DFT results

compound & space group & case & theory & remark & result \\
\hline
Ni$_2$SbAs$_2$P & Pm & - & DFT (r2SCAN) & - & ΔH$_f$ -0.3 eV atom⁻¹ \\
Cs$_5$GdO$_4$ & P2$_1$/m & - & DFT (r2SCAN) & - & ΔH$_f$ -1.8 eV atom⁻¹ \\
NaCuTe & P4/nmm & - & r2SCAN+rVV10 & - & crystal density 5.37 g/cm^3; energy above the lowest-energy combination of other phases 30 meV/atom; cohesive energy E$_c$ 3.16 eV atom⁻¹ \\
SiO2: α-quartz with 3 O added, in charge state −2, structure c2348a & - & - & PBEsol & - & E − E$_{start}$ 0.35 eV \\
K$_2$PtPb & P6$_3$/mmc & - & r2SCAN+rVV10 & - & ΔH$_f$ -0.2 eV atom⁻¹ \\
KY2AgS4 & R3m & element: Ag, temperature: 600, vacancies: 0 & PET-MAD corrected by r2SCAN, by classical dynamics & the mean slope of a curved Arrhenius plot & activation energy for Ag diffusion in the perfect crystal from MD with a DFT-corrected potential 0.18 eV \\
ThScSb & I4/mmm & - & r2SCAN+rVV10 & - & atomic volume 27 Å3/atom \\
Li$_2$PbZrF$_8$ & I$\bar{4}$ & - & hybrid DFT (HSE06) & - & calculated bandgap 6.7 eV \\
Br|Ge1Si1|CN with 25×10¹² electrons per cm² & - & - & DFT (r2SCAN) & - & Stark shift of E$_g$ 41 meV; gate bias 1.67 V; gate-stack CET 1.42 nm \\
CsRbBa$_2$F$_6$ & P2$_1$/m & - & DFT (r2SCAN) & - & crystal density 4.69 g/cm^3; energy above the lowest-energy combination of other phases 62 meV/atom; cohesive energy E$_c$ 4.67 eV atom⁻¹ \\
NaLa$_8$H$_8$S$_6$ & R3m & - & DFT (r2SCAN) & - & ΔH$_f$ -1.6 eV atom⁻¹ \\
BaCaMg$_2$Si$_2$ & P4/nmm & - & DFT (PBE) & - & ΔH$_f$ -0.4 eV atom⁻¹ \\
SnCl$_2$F$_2$ (tin(IV) dichloride difluoride) & I4/mmm & - & rev-vdW-DF2 & - & ΔH$_f$ -1.8 eV atom⁻¹ \\
NbO(PO4) & P4/nmm & - & DFT (PBEsol) & - & total magnetic moment per atom 0.0 μB per atom \\
B2 PdBe & - & (110) face & DFT (PBE) & - & vacuum work function 5.0 eV \\
Ac$_2$Ni$_2$Hg & Cmmm & (041) face, no spin & r2SCAN+rVV10 & - & γ$_{surf}$ 0.9 J m-2 \\
SiB2O5 & C2 & - & DFT (r2SCAN) & - & ΔH$_f$ -2.7 eV atom⁻¹ \\
Ba$_2$ScAuSi$_2$ & P$\bar{4}$m2 & - & r2SCAN+rVV10 & - & ΔH$_f$ -0.6 eV atom⁻¹ \\
BaSrO$_2$ & P4/nmm & - & DFT (r2SCAN) & - & crystal density 5.52 g/cm^3; energy above the lowest-energy combination of other phases 29 meV/atom; cohesive energy E$_c$ 5.22 eV atom⁻¹ \\
LuRhPd$_2$ & P4/mmm & - & DFT (r2SCAN) & - & total magnetic moment per atom 0.0 μB per atom \\
Na$_7$B$_3$N$_3$Cl$_7$ & Pmm2 & - & r2SCAN+rVV10 & - & self-trapping energy for holes 0.34 eV; depth of the hole polaron level 2.04 eV \\
PdPtCu & P$\bar{3}$m1 & - & DFT (r2SCAN) & - & atomic volume 14 Å3/atom \\
ThNI (thorium nitride iodide) & R$\bar{3}$m & - & r2SCAN+rVV10 & - & crystal density 7.83 g/cm^3; energy above the lowest-energy combination of other phases 100 meV/atom; cohesive energy E$_c$ 6.16 eV atom⁻¹ \\
Nb$_2$GeSiSb$_2$ & P$\bar{4}$m2 & (001) face & r2SCAN+rVV10 & - & γ$_{surf}$ 1.2 J m-2 \\
Y3InO6 & R3 & no spin & DFT (r2SCAN) & - & ΔH$_f$ -3.3 eV atom⁻¹ \\
LaB3O6 & P21/c & - & DFT (r2SCAN) & - & total magnetic moment per atom 0.0 μB per atom \\
CsSn2Br4Cl & I4/mcm & - & hybrid DFT (HSE06) & - & calculated bandgap 3.4 eV \\
AcRu$_4$B$_4$ & P4$_2$/n & - & DFT (r2SCAN) & - & ΔH$_f$ -0.5 eV atom⁻¹ \\
Zr2ON2 & C2/m & Sc on Zr's site & r2SCAN, against HSE06's band edges & - & deepest defect level measured from the nearest band edge 0.26 eV; E$_A$ − E$_V$ 0.26 eV \\
NaLi$_3$SiO$_4$ & P1 & interstitial O & DFT (r2SCAN) & - & E$_{bind}$ (single O interstitial) -0.28 eV; relaxation volume of one O interstitial 6.1 Å^3; net cell magnetic moment change ΔM for one added O atom 0.00 μB \\
10 µm of 3C-BP, doped to 7e15 cm⁻³ & - & - & DFT (PBEsol) & - & formation energy with respect to the binary compounds 0.0 meV/atom \\
SrIF & R-3m & - & DFT (r2SCAN) & - & atomic volume 30 Å3/atom \\